Computed values

crystal	symmetry	case	method	result
AgCo3	P-6m2, #187	zinc-for-silver substitution, 1 in 9	PET-OMat-S (machine-learned potential)	substitutional energy -0.99 eV
Pd3Pt2Fe4	C2/m, #12	(001) surface plane, 15.3 Å film	DFT (r2SCAN)	mean NN distance 2.631 Å; film thickness t from the outermost nuclear positions 14.59 Å; shortest interatomic contact 2.606 Å